First-principles data

Q: What does r2SCAN+rVV10 give for the reaction [C2H3O2]* + MoCp2H2 → H* + [C2H3O2]MoH(C5H5)2* (MoCp2H2 = bis(cyclopentadienyl)dihydridomolybdenum) at a full inhibitor layer of acetic acid (bound by AcOH + OH* → C2H3O2* + H2O; 5.4 per nm²) on amorphous Al2O3 with 7.2 OH per nm² (1.11 nm² cell) (remark: an unconfirmed saddle; one patch of a glass that a learned potential made; other bonds change too; the reference layer relaxed to a lower form; the slab has a lower form)?
A: The qB(reacting Al, TS) from Bader charge analysis is 2.53 e, the qB(reacting O, TS) from Bader charge analysis is -1.25 e, the qB(reacting Mo, TS) from Bader charge analysis is 1.42 e and the qB(reacting H, TS) from Bader charge analysis is -0.65 e.

Q: What does r2SCAN+rVV10 give for the reaction O-AlMe(OiPr)* + NH3 → O-Al(NH2)(OiPr)* + CH4 (co-reactant's ligand exchange; following O-H* + AlMe2(OiPr) → O-AlMe(OiPr)* + CH4; the grafted Al is bonded to one O and one OH of the surface) on α-cristobalite SiO2(101) with 4.9 single silanols per nm² (1.63 nm² cell)?
A: The net charge of the reacting Al atom from Bader analysis of the transition state is 2.56 e, the net charge of the reacting C atom from Bader analysis of the transition state is -0.62 e, the net charge of the reacting N atom from Bader analysis of the transition state is -1.42 e and the net charge of the reacting H atom from Bader analysis of the transition state is 0.35 e.